Computed values

DFT (LDA) run on MgTaCu₂ in #123 (remark: doubtful: it includes the strain energy of another functional's geometry) finished: ΔEf = 0.05 eV/atom
DFT-HSE06 run on NbAgAu in #194 finished: ΔEf = 0.06 eV/atom
PET-OMAD-S (machine-learned potential) run on TiMoCN in #166 finished: ΔEf = -0.81 eV/atom
DFT-PBEsol run on Co4Ni2Al3In3 in I4/mmm finished: ΔEf = -0.22 eV/atom
SevenNet-0 (machine-learned potential) run on SrMgAl₃ in #119 finished: ΔEf = -0.19 eV/atom
SevenNet-0 (machine-learned potential) run on ordered Mg₀.₂₅Cd₀.₂₅Zn₀.₅Se in #111 finished: ΔEf = -0.82 eV/atom
RPA@PBEsol run on WPdNi4 in F-43m (remark: doubtful: it includes the strain energy of another functional's geometry) finished: ΔEf = -0.05 eV/atom
DFT-HSE06 run on Nb₃Ru₂Mo in #38 finished: ΔEf = -0.11 eV/atom